DFT results

SiO$_{2}$ (amorphous, 4.1 surface OH per nm²), C atom (in a molecule with no bond to the surface; bonded to H and 2 N) of intact adsorbed imidazole, adsorption density 0.69 nm⁻²; r2SCAN+rVV10 (remark: one small patch, and a learned potential made the glass; the surface is metastable, as it has a lower form); d(C–H): 1.08 Å; min. C-N bond distance: 1.32 Å; distance from C to its farthest bonded N neighbor: 1.35 Å; height along the surface normal, measured from the adsorbate-free slab's topmost heavy atom: -0.7 Å